Calculated properties

1. loss of one H atom from adsorbed CH<sub>2</sub>C(CH)OH to the Ru(0001) surface, leaving CH<sub>2</sub>C(CH)O* and H*: r2SCAN+rVV10//rev-vdW-DF2 (remark: the same calculation in rev-vdW-DF2 missed its lab check) activation energy (E<sub>a</sub>) relative to the adsorbed reactant state 0.66 eV